formula & symmetry & system & method & remark & result \\
\hline
IrAl & Pm-3m & N trapped at a vacancy of Al, N next to 3 Al and 2 Ir & r2SCAN & the real crystal is probably full of vacancies, unlike this ideal one; rough, from a coarse k-mesh & relaxation volume 4.5 Å³ \\
Si–Br bond-breaking reaction of SiH3-Br with water in the aqueous phase & - & 3 further explicit waters, in pure water, associative path & B3LYP-D4/C-PCM & this method missed its lab check; rough, as its top isn't a saddle & Gibbs energy rise at 25 °C (between the two points that set ωB97M-V's barrier) 23.7 kJ/mol \\
TiAl3 intermetallic & No. 139 & B at an interstitial site (B_i), another low site, B next to 4 Al and 2 Ti, 1.91 Å from the nearest ideal Ti site & PBEsol on rescaled r²SCAN geometries & not checked against measurements & relative energy (above r2SCAN's most stable site, which has B next to 5 Al and 1 Ti; without zero-point energy) -0.06 eV \\
dissociation of adsorbed NH into adsorbed H and N on Si-terminated tetragonal WSi2(112) & - & - & harmonic transition-state theory on optB88-vdW//rev-vdW-DF2 & the same calculation in rev-vdW-DF2 missed its lab check on barriers; the surface itself rearranges & log10 of the forward rate constant in s⁻¹ (200 °C) 1.0; log10 of the forward rate constant in s⁻¹ (300 °C) 3.1; log10 of the forward rate constant in s⁻¹ (400 °C) 4.7; log10 of the backward rate constant in s⁻¹ (300 °C, per site at unit coverages) 0.6 \\
Ru & No. 194 & freestanding (10-10) thin film (t = 1.41 nm), 12 atomic layers, both faces Ru-terminated and cut 0.78 Å above the next layer, 300 K, current along [1-210] & PBEsol on rescaled r²SCAN geometries & not checked against measurements; functionals differ widely on its moments & ballistic conductance per width (Fermi level shifted by -0.2 eV) 21.4 G₀/nm; ballistic conductance per width (Fermi level shifted by -0.1 eV) 23.5 G₀/nm; ballistic conductance per width (Fermi level shifted by +0.1 eV) 25.4 G₀/nm; ballistic conductance per width (Fermi level shifted by +0.2 eV) 24.4 G₀/nm \\
the reaction SiI2CH2CHCH2* → SiICH2CHCH2* + I* on Si-terminated MnP-type RhSi(011) (axes b < a < c) & - & - & RPBE//rev-vdW-DF2 & not checked against measurements & reaction energy (each species adsorbed separately) -0.29 eV \\
bare copper(100) & - & HfCl4 adsorbed on a full inhibitor layer of aniline (bound by aniline → C6H6N* + ½ H2; 3.9 per nm²), less one molecule per cell,, 1.01 nm² cell & transition-state theory on rev-vdW-DF2//r²SCAN+rVV10 & not checked against measurements; the inhibitors move aside, over an unknown barrier; with estimated vibrations & Arrhenius activation energy of molecular desorption (250 °C) 1.46 eV; log10 of the rate constant of molecular desorption in s⁻¹ (150 °C) -0.7; log10 of the rate constant of molecular desorption in s⁻¹ (250 °C) 2.6; log10 of the rate constant of molecular desorption in s⁻¹ (350 °C) 4.9 \\
the gas-phase dissociation SbF2 → SbF + F & - & - & PBE0-D3(BJ)//ωB97X-D3(BJ) & not checked against measurements & bond dissociation energy at 0 K 4.40 eV \\
SiMe2(NMe2)2 adsorbed on dried amorphous SiO2, with strained, exposed Si and 1.4 free OH per nm² & - & coverage 0.69 per nm², intact & r²SCAN+rVV10 & one small patch, and a learned potential made the glass; the surface is metastable, as it has a lower form & deformation energy of the surface 1.31 eV; deformation energy of the adsorbate 0.49 eV; interaction energy of the deformed adsorbate and surface -3.68 eV; nonlocal dispersion term of the adsorption energy -0.56 eV \\
ion-pair production in the gas phase (e + ZrCl(NH2)3 → ZrCl(NH2)2⁺ + NH2⁻ + e) & - & - & CCSD(T)//ωB97X-D3(BJ) & not checked against measurements & thermochemical threshold energy at 0 K 10.03 eV \\
Si0.5Ge0.5(100)(2×1) with two H per dimer (one on each atom) & - & etch step (*Ge)(*Si)Si(OH)2 + H2O(g) → (*Si)Si(OH)3 + *GeH (H2O breaking the Si-Ge back bond; once the site has reacted with 1 H2O), at the Si that starts bonded to O at 1.64, O at 1.65, Si at 2.36 and Ge at 2.40 Å, whose 2.40 Å bond breaks, 1.22 nm² cell & rev-vdW-DF2//r²SCAN+rVV10 & not checked against measurements; one random arrangement of the alloy & adsorption energy before reaction (negative if bound) -0.47 eV; reaction energy (from the separated reactants to the product) -0.52 eV \\
OH- and H-passivated Si(100)-2×1 (one of each per dimer, OH lining one side of the row and H the other) & - & O atom (in CO; bonded to C) of reacted CO (inserted into a surface Si-Si bond), coverage 0.85 per nm² & r²SCAN ΔSCF on r²SCAN+rVV10 geometries & not checked against measurements; other products may be lower & initial-state part of the O 1s shift (relative to O bonded to C in gaseous CO) -2.46 eV \\